Simulation summary

Ru(CH3C(CH)C(CH2)CH3)(CO)3 adsorbed on RuAl(110) terminated by both Al and Ru atoms; rev-vdW-DF2; shortest bond from adsorbate Ru to surface Al: 2.62 Å; shortest bond from adsorbate Ru to surface Ru: 2.73 Å; shortest bond from adsorbate C to surface Ru: 2.07 Å; shortest bond from adsorbate C to surface Al: 2.38 Å; shortest bond from adsorbate O to surface Ru: 2.24 Å; longest Ru-C bond length within the adsorbate: 2.07 Å